Task: estimate the MACE-MPA-0 (machine-learned potential) result for the neutral zinc vacancy in La2ZnO2 (space group I4/mmm) (25-atom supercell, referenced to the pure elements).
Answer: formation energy 0.33 eV

Task: estimate the PBEsol result for a neutral cobalt-on-ruthenium antisite (8-fold site) in Ru2CoNi2Al3 (space group R3m) (32-atom supercell, referenced to the pure elements).
Answer: formation energy 0.06 eV

Task: estimate the r2SCAN result for the neutral carbon vacancy (site 1 of 2) in HfTi7C2N2 (space group Pmm2) (36-atom supercell, referenced to the pure elements).
Answer: formation energy 2.90 eV

Task: estimate the PET-MAD-S 1.6 (machine-learned potential) result for a neutral Sb vacancy in Au2Ga2Sb (space group P63/mmc) (30-atom cell, from the pure elements).
Answer: formation energy 0.71 eV

Q: What does LDA give for a neutral lithium-on-indium antisite in Li2InGaTe4 (space group I-4) (40-atom supercell, referenced to the pure elements) (remark: doubtful: it includes the strain energy of another functional's geometry)?
A: The formation energy is 1.25 eV.

Task: estimate the WC result for the neutral chromium vacancy in Ta4Cr3 (space group P6/mmm) (28-site supercell, μ_Cr at the Cr-rich limit) (remark: doubtful: it includes the strain energy of another functional's geometry).
Answer: formation energy 3.75 eV

Q: What does r²SCAN+SOC give for the neutral palladium vacancy (site 2 of 2) in PtPd4Cu3 (space group Pmma) (32-atom supercell, referenced to the pure elements) (remark: doubtful: it includes the strain energy of another functional's geometry)?
A: The formation energy is 1.42 eV.

Q: What does MS2 give for the neutral zirconium vacancy in cubic zirconium trialuminide (32-site supercell, μ_Al at the Al-rich limit) (remark: doubtful: it includes the strain energy of another functional's geometry)?
A: The formation energy is -0.25 eV.

Q: What does HSE06 give for the neutral copper vacancy (next to 2 Cu) in La3PdCu3 (space group Imm2) (35-atom supercell, referenced to the pure elements) (remark: doubtful: it includes the strain energy of another functional's geometry)?
A: The formation energy is 0.84 eV.

Task: estimate the BEEF-vdW result for a neutral H interstitial in CsMnCl3 (space group Pm-3m) (30-atom cell, from the pure elements) (remark: doubtful: it includes the strain energy of another functional's geometry).
Answer: formation energy 2.01 eV

Q: What does r2SCAN give for a neutral Bi vacancy in MoBiF6 (space group R-3) (32-atom cell, from the pure elements)?
A: The formation energy is 1.95 eV.

Q: What does r2SCAN give for the neutral tellurium vacancy (site 2 of 3) in Ag3SiTe4 (space group Pmn2_1) (32-atom supercell, referenced to the pure elements)?
A: The formation energy is 1.35 eV.